First-principles data

Crystal; Space group; Case; Theory; Remark; Result
monoclinic HfO2; P21/c; Si on Hf's site, net spin 0 μB at charge 0 and 1 μB at charge -1, in a metastable form at charge 0; HSE06; "one vibration describes it poorly; from an extrapolated curve; such values missed their lab check"; Huang–Rhys factor S for relaxation in charge state -1 from the geometry of charge state 0 68
hafnon (HfSiO₄); -; Si vacancy, net spin 4 μB at charge +2 and 3 μB at charge +1, in a metastable form at charge +1; r2SCAN; "the same atoms are lower as another defect; one vibration describes it poorly; from an extrapolated curve; such values missed their lab check"; Huang–Rhys factor S for relaxation in charge state +2 from the geometry of charge state +1 41
α-quartz SiO₂; -; interstitial K atom, net spin 0 μB at charge +1 and 1 μB at charge 0; DD-r2SCAN; "one charge is never the lowest (negative U); one vibration describes it poorly; such values missed their lab check"; "Huang–Rhys factor S for relaxation in charge state +1 from the geometry of charge state 0 160; effective phonon energy ħΩ in charge state +1, along the +1/0 configuration coordinate 21 meV; effective phonon energy ħΩ in charge state 0, along the +1/0 configuration coordinate 24 meV; 0 K emission peak width (FWHM) for capture of a VBM hole by the 0 charge state 0.67 eV"
alpha-Al2O3; R-3c; Ir on Al's site, net spin 1 μB at charge -3 and 0 μB at charge -4; r2SCAN; "one charge is never the lowest (negative U); an unsure charge correction; one vibration describes it poorly; such values missed their lab check"; "Huang–Rhys factor S for relaxation in charge state -3 from the geometry of charge state -4 54; effective phonon energy ħΩ in charge state -3, along the -3/-4 configuration coordinate 28 meV; Huang–Rhys factor S for relaxation in charge state -4 from the geometry of charge state -3 44; effective phonon energy ħΩ in charge state -4, along the -3/-4 configuration coordinate 36 meV; 0 K emission peak width (FWHM) for capture of a VBM hole by the -4 charge state 0.53 eV"
beta-Si₃N₄; -; interstitial H atom, net spin 0 μB at charge +1 and 1 μB at charge 0, in a metastable form at charge +1; HSE06; "a lower electronic state was found; one charge is never the lowest (negative U); one vibration describes it poorly; from an extrapolated curve; such values missed their lab check"; Huang–Rhys factor S for relaxation in charge state 0 from the geometry of charge state +1 41
zincblende SiGe; No. 216; native Ge interstitial, an ordered alloy, net spin 1 μB at charge +1 and 0 μB at charge 0, in a metastable form at charge +1; HSE06; "one charge is never the lowest (negative U); the same atoms are lower as another defect; one vibration describes it poorly; such values missed their lab check"; "Huang–Rhys factor S for relaxation in charge state +1 from the geometry of charge state 0 29; effective phonon energy ħΩ in charge state +1, along the +1/0 configuration coordinate 10 meV; Huang–Rhys factor S for relaxation in charge state 0 from the geometry of charge state +1 27; effective phonon energy ħΩ in charge state 0, along the +1/0 configuration coordinate 16 meV; luminescence band width at 0 K for capture of an electron by the defect with charge +1 0.14 eV"
α-GaN; -; As at the Ga position, net spin 1 μB at charge +1 and 0 μB at charge 0; r2SCAN; "one charge is never the lowest (negative U); one vibration describes it poorly; such values missed their lab check"; "Huang–Rhys factor S for relaxation in charge state +1 from the geometry of charge state 0 45; effective phonon energy ħΩ in charge state +1, along the +1/0 configuration coordinate 26 meV; effective phonon energy ħΩ in charge state 0, along the +1/0 configuration coordinate 32 meV; 0 K emission peak width (FWHM) for capture of a VBM hole by the 0 charge state 0.44 eV"
4H-SiC; P63mc; P on Si's site next to interstitial H, on the quasi-cubic site of Si, net spin 0 μB at charge +2 and 1 μB at charge +1, in a metastable form at charge +1; HSE06; "one charge is never the lowest (negative U); it has rearranged away from the named sites; the pair isn't bound at some charges; one vibration describes it poorly; such values missed their lab check"; "Huang–Rhys factor S for relaxation in charge state +2 from the geometry of charge state +1 14; effective phonon energy ħΩ in charge state +2, along the +2/+1 configuration coordinate 55 meV; effective phonon energy ħΩ in charge state +1, along the +2/+1 configuration coordinate 60 meV; 0 K emission peak width (FWHM) for capture of a VBM hole by the +1 charge state 0.33 eV"
ZnGaInO₄; No. 10; complex formed by the O vacancy and Sn at the In position, with its cations ordered, on the In site with 6 O neighbours at a mean 2.19 Å and the O site with 1 Ga + 3 In neighbours at a mean 2.15 Å, net spin 0 μB at charge +3 and 1 μB at charge +2, in a metastable form at charge +2; DD-r2SCAN; "one charge is never the lowest (negative U); the pair isn't bound at some charges; one vibration describes it poorly; from an extrapolated curve; such values missed their lab check"; Huang–Rhys factor S for relaxation in charge state +2 from the geometry of charge state +3 43
zinc-blende GaP; F-43m; O on P's site next to Zn on Ga's site, net spin 0 μB at charge 0 and 1 μB at charge -1; HSE06; "one charge is never the lowest (negative U); one vibration describes it poorly; such values missed their lab check"; "Huang–Rhys factor S for relaxation in charge state 0 from the geometry of charge state -1 34; effective phonon energy ħΩ in charge state 0, along the 0/-1 configuration coordinate 20 meV; Huang–Rhys factor S for relaxation in charge state -1 from the geometry of charge state 0 6.8; effective phonon energy ħΩ in charge state -1, along the 0/-1 configuration coordinate 16 meV; 0 K emission peak width (FWHM) for capture of a VBM hole by the -1 charge state 0.14 eV"
wurtzite ZnO; No. 186; Pd at the Zn position, net spin 2 μB at charge +2 and 3 μB at charge +1; HISS; "a lower electronic state was found; one vibration describes it poorly; from an extrapolated curve; such values missed their lab check"; Huang–Rhys factor S for relaxation in charge state +2 from the geometry of charge state +1 34
bixbyite In₂O₃; -; complex formed by an interstitial H atom and the O vacancy, net spin 1 μB at charge +2 and 0 μB at charge +1, in a metastable form at charge +2; HISS; "one charge is never the lowest (negative U); the pair isn't bound at some charges; one vibration describes it poorly; from an extrapolated curve; such values missed their lab check"; Huang–Rhys factor S for relaxation in charge state +1 from the geometry of charge state +2 29
MgO; Fm-3m; P on O's site, net spin 0 μB at charge +5 and 1 μB at charge +4; HISS; "it has rearranged away from the named sites; one charge is never the lowest (negative U); an unsure charge correction; one vibration describes it poorly; such values missed their lab check"; "Huang–Rhys factor S for relaxation in charge state +5 from the geometry of charge state +4 53; effective phonon energy ħΩ in charge state +5, along the +5/+4 configuration coordinate 65 meV; Huang–Rhys factor S for relaxation in charge state +4 from the geometry of charge state +5 66; effective phonon energy ħΩ in charge state +4, along the +5/+4 configuration coordinate 30 meV"
w-AlN; -; Si at the N position, net spin 2 μB at charge +3 and 3 μB at charge +2; r2SCAN; "one charge is never the lowest (negative U); the spin is unsure; a lower electronic state was found; one vibration describes it poorly; such values missed their lab check"; "Huang–Rhys factor S for relaxation in charge state +3 from the geometry of charge state +2 23; effective phonon energy ħΩ in charge state +3, along the +3/+2 configuration coordinate 51 meV; Huang–Rhys factor S for relaxation in charge state +2 from the geometry of charge state +3 40; effective phonon energy ħΩ in charge state +2, along the +3/+2 configuration coordinate 54 meV; luminescence band width at 0 K for capture of an electron by the defect with charge +3 0.43 eV"
hexagonal La₂O₃; No. 164; Zn at the La position, net spin 0 μB at charge -1 and 1 μB at charge -2; DD-r2SCAN; "one charge is never the lowest (negative U); one vibration describes it poorly; from an extrapolated curve; such values missed their lab check"; Huang–Rhys factor S for relaxation in charge state -2 from the geometry of charge state -1 52
monoclinic ZrO₂; No. 14; Zr vacancy, net spin 0 μB at charge -2 and 1 μB at charge -3, in a metastable form at charge -2; r2SCAN; "one charge is never the lowest (negative U); one vibration describes it poorly; from an extrapolated curve; such values missed their lab check"; "Huang–Rhys factor S for relaxation in charge state -2 from the geometry of charge state -3 53; Huang–Rhys factor S for relaxation in charge state -3 from the geometry of charge state -2 130"